Crystal	Case	Theory	Remark	Adsorption energy (negative if bound) [eV]
Hf(NEtMe)4 adsorbed on amorphous SiO2 with 4.1 F per nm²	coverage 0.69 per nm², intact	HSE06-D3//r2SCAN+rVV10	not checked against measurements; one small patch, and a learned potential made the glass; the surface is metastable, as it has a lower form	-1.40